crystal, space group, case, theory, remark, workfunction [eV], measured
Ga3Sn, -, "(010) thin film, ≈8-Å-thick layer with the outermost Sn substituted by Pb, indices in the ordered crystal's lattice basis", DFT (PBEsol), -, 4.09, -
lanthanum dodecaboride(001) surface, Fm-3m, 11.4 Å slab, PBE+D3, -, 4.88, -
PtNiSi2(100) surface, Pmn2_1, 3.5 Å slab, DFT-LDA, -, 5.07, -
Ti2Cu(100) surface, I4/mmm, 4.3 Å slab, vdW-DF-C09, -, 3.22, -
ZrTiN2(10-10) surface, R-3m, 5.3 Å slab, optB86b-vdW, -, 3.98, -
HfZr, -, "(11-20) thin film, ≈8-Å-thick layer", DFT (PBEsol), -, 3.19, -
AgInCuSn(100) surface, Pmn2_1, 6.2 Å slab, r2SCAN+rVV10, -, 4.24, -
ZrTi2N3(001) surface, Immm, 18.6 Å slab, DFT (PBEsol), -, 3.23, -
ZrTaCN(11-20) surface, R3m, 6.4 Å slab, MS2, -, 3.47, -
BiSc3Se2Te3S, -, "neutral missing Sc atom (VSc) (next to 3 Se and 3 Te) in a sheet, 20 atoms/cell", HSE06 hybrid DFT, doubtful, 6.33, -
hcp elemental potassium(0001) surface, -, 15.6 Å slab, DFT (PBE), -, 2.41, K (Im-3m): work function = 2.25 eV (mean of literature values)
PtNiSi(110) surface, F-43m, 3.9 Å slab, DFT-LDA, -, 5.32, -
B20 chromium monosilicide(001) surface, -, 9.2 Å slab, DFT (PBE), doubtful, 4.32, CrSi (P213): work function = 3.47 eV (298 K)
TaNbC2(11-20) surface, R-3m, 7.9 Å slab, DFT (PBEsol), -, 3.99, -
PbSnO2, P4mm, "two-dimensional structure, number of layers: 4", rev-vdW-DF2, doubtful, 5.51, -
La2TeI2, R-3m, "two-dimensional structure, number of layers: 2", r2SCAN+D3(BJ), -, 3.76, -